Calculated properties

According to PBEsol+D3, Bi4TeSO12 (space group C222) (remark: doubtful: it includes the strain energy of another functional's geometry) has an energy of mixing from Bi2TeO6 and Bi2SO6 in the Ccce structure of 28.21 meV/atom.